Simulation summary

We ran ωB97M-V//ωB97X-D3(BJ) on the gas-phase protolysis TaH3Cp2 + HCOOH → TaH3(HCOO)Cp + CpH (remark: this method missed its lab check on transition metals' reaction enthalpies) and found that its enthalpy of reaction at 298 K is 78.6 kJ/mol, its ΔG of reaction at 100 °C and 1 bar is 66.3 kJ/mol, its ΔG of reaction at 200 °C and 1 bar is 63.2 kJ/mol, its ΔG of reaction at 300 °C and 1 bar is 60.0 kJ/mol and its ΔG of reaction at 400 °C and 1 bar is 56.8 kJ/mol.
When the reaction Te-O + H2O → Te-OH + H-O of one molecule with one Te-O bond in vitreous TeO2 (one scissile bond of 2.13 Å selected for a low-lying transition state, with 4 O around the target Te and 2 Te around the leaving O, whose other bond is at 112° to it) is calculated with transition-state theory on r²SCAN+rVV10 (remark: not checked against measurements; a learned potential made the glass; other bonds change too; may be several orders of magnitude too high; a higher saddle may lie on the way; no tunnelling or back reaction), the log₁₀ k_eff (effective rate per bond in s⁻¹, equilibrium with 1 bar gas, 25 °C) is 2.9.
When the reaction Si2Cl6* → SiCl2SiCl3* + Cl* on Si-terminated ZrSi2(021) (axes c < a < b) is calculated with harmonic transition-state theory on rev-vdW-DF2 (remark: this method missed its lab check on barriers; an adsorbed state has a lower form, perhaps behind a barrier; DFT didn't follow the whole path), the decadic logarithm of the forward rate coefficient in s⁻¹ at 200 °C is 10.1, the decadic logarithm of the forward rate coefficient in s⁻¹ at 300 °C is 10.4 and the decadic logarithm of the forward rate coefficient in s⁻¹ at 400 °C is 10.6.
When the band of the up-and-down vibration of H bonded to three Ru (mixed with the in-plane vibration of H bonded to three Ru; 3 modes per cell) at the reacting site before the step SiH2* → SiH* + H* (earlier: SiH4 dissociates at its bond to H, then the fragment gives H to the face) on Ru(0001) with no preadsorbed species (supercell cross-section 1.0 nm²) is calculated with rev-vdW-DF2 (remark: not checked against measurements; one H had left the Si atom beforehand, which the equation doesn't show), the IIR per cell (E ⊥ surface) is 0.0 km/mol.
When an O atom (bonded to 2 In, 1 Ga and 1 Zn; 2.52 Å from the defect) at an O vacancy holding one H (charge -1; as H on metal; the missing O was bonded to 1 In, 2 Ga and 1 Zn; nearest metals Ga at 1.8 Å, In at 1.9 Å, Ga at 2.3 Å, Zn at 2.3 Å and Ga at 3.5 Å) in a-In–Ga–Zn–O with cation ratio In:Ga:Zn = 3:2:1 is calculated with HSE06 on r²SCAN geometries (remark: such values missed their lab check; a learned potential made the glass; metals trap two of the electrons, and in HSE06 such forms are almost never as stable as charge +1), the C_Q(¹⁷O) is 2.56 MHz.
When the gas-phase reaction LaCp2(SH) → LaCp2 + SH is calculated with a collision-limit estimate on ωB97M-V//PBE0-D3(BJ) (remark: not checked against measurements), the upper-limit estimate of log10(k∞ / s⁻¹) at T = 200 °C is -27.0, the upper-limit estimate of log10(k∞ / s⁻¹) at T = 300 °C is -19.2 and the upper-limit estimate of log10(k∞ / s⁻¹) at T = 400 °C is -13.7.
When a Fe interstitial in NbSi2 (P6222, hexagonal) is calculated with RPBE on r²SCAN geometries, the magnetic moment on the Fe atom is 0.26 μB.
When an F atom (in C5HF6O2; bonded to C, and to Ga of the surface) of reacted hexafluoroacetylacetone (enol) (split into C5HF6O2 (on Ga and N) and H (on N)) on clean GaN(10-10) (1.01 nm⁻² coverage) is calculated with r²SCAN ΔSCF on r²SCAN+rVV10 geometries (remark: not checked against measurements; other products may be lower), the ΔEB(F 1s) vs. F bonded to C in gas-phase Hhfac, mean of 3 alike atoms is -1.98 eV, the initial-state part of the F 1s shift (relative to F bonded to C in gaseous Hhfac, a mean over 3 such atoms) is 0.32 eV and the final-state (screening) part of the F 1s shift (relative to F bonded to C in gaseous Hhfac, a mean over 3 such atoms) is -2.30 eV.
We ran r²SCAN-D4//ωB97X-D3(BJ) on the gas-phase ligand exchange between Sc(N(CH3)2)3 and SiH4 yielding Sc(N(CH3)2)2(SiH3) and HN(CH3)2 (remark: not checked against measurements; the saddle lies below the separated products) and found that its enthalpy barrier at 298 K with respect to the free reactants on the singlet potential energy surface is 24.1 kJ/mol.
We ran harmonic transition-state theory on RPBE//rev-vdW-DF2 on the reaction Ru(tmm)(CO)3* → Ru(CH2C(CH)CH2)(CO)3* + H* on Al/Ru-terminated RuAl(110) (tmm: trimethylenemethane) (remark: a pose with a barely broken bond is lower) and found that its decadic logarithm of the forward rate coefficient in s⁻¹ at 200 °C is 9.4, its decadic logarithm of the forward rate coefficient in s⁻¹ at 300 °C is 10.0 and its decadic logarithm of the forward rate coefficient in s⁻¹ at 400 °C is 10.4.
When a short-circuited TiN(111)/Al0.67Sc0.33N(0001)/TiN(111) capacitor with a wurtzite film and Ti-terminated electrodes (8 cation planes thick, ordered alloy with zigzag chains of the rarer cation, rock-salt TiN strained to fit the film, abrupt single-domain model, with Sc in place of all the outermost cations at its top interface, at the top electrode) is calculated with LDA on r²SCAN+rVV10 geometries (remark: the same calculation in r2SCAN+rVV10 missed its lab check; the electrode is strained by up to 5.6%; carriers spilled into the film in r2SCAN+rVV10, so barriers and fields reflect a pinned band edge, not the interface; includes any change in the interface's bonding), the ΔφBn on switching P from pointing toward the electrode to pointing away from it is -1.70 eV.
When an O atom (bonded to 2 In and 1 Ga; 2.95 Å from the defect) at an O vacancy holding one H (charge +1; as H on metal; the missing O was bonded to 3 Ga; nearest metals Ga at 1.7 Å, Ga at 2.0 Å, Ga at 2.3 Å, Ga at 3.3 Å and In at 3.5 Å) in amorphous InGaO_x (In/Ga = 1/1) is calculated with DFT (r2SCAN) (remark: such values missed their lab check; a learned potential made the glass), the C_Q(¹⁷O) is 6.63 MHz and the EFG asymmetry parameter η is 0.17.
When t-C4H9⁺ formation by electron-impact dissociative ionization of gas-phase Sc(t-C4H9)Cl2, e⁻ + Sc(t-C4H9)Cl2 → t-C4H9⁺ + ScCl2 + 2 e⁻ is calculated with ωB97M-V//ωB97X-D3(BJ) (remark: not checked against measurements; unsure, as CCSD(T) disagrees), the thermochemical threshold Eth(0 K) is 9.19 eV.
When the dissociation of adsorbed SiH3Cl into adsorbed SiH2Cl and H on Br-covered, Si-terminated tetragonal WSi2(112) (6.4 Br nm⁻²) (cell cross-section 1.24 nm^2) is calculated with rev-vdW-DF2 (remark: this method missed its lab check on clean surfaces' barriers; the layer has a lower arrangement that the search missed; the surface itself rearranges; the layer rearranges into a higher form than its reference, and a lower one may exist; the clean surface's value is doubtful; it binds differently on the clean surface), the transition-state energy relative to that on the clean surface, both referenced to the gas phase is 0.93 eV.
We ran r²SCAN+rVV10 on N-doped tetragonal (P42/nmc) Hf0.5Zr0.5O2 with N on 3.12% of anion sites and charge-compensating O vacancies on 1.56% of O sites (on a (001) polar-phase template at -2% epitaxial strain, in its own energetically favored orientation, one Hf16Zr16O61N2 quasirandom configuration) (remark: not checked against measurements; the tetragonal cell is distorted, and is tetragonal only on average) and found that its mean electronic dielectric constant is 5.03.
When gaseous ScCl2(NCO) (name: dichloro(isocyanato)scandium) is calculated with binary-encounter-Bethe (BEB) theory on G0W0 levels//ωB97X-D3(BJ) (remark: not checked against measurements), the total electron-impact ionization cross section Q_ion(12 eV) is 0.0827 Å², the total electron-impact ionization cross section Q_ion(15 eV) is 1.87 Å², the total electron-impact ionization cross section Q_ion(20 eV) is 5.25 Å², the total electron-impact ionization cross section Q_ion(30 eV) is 9.87 Å², the total electron-impact ionization cross section Q_ion(50 eV) is 13.7 Å² and the total electron-impact ionization cross section Q_ion(70 eV) is 14.6 Å².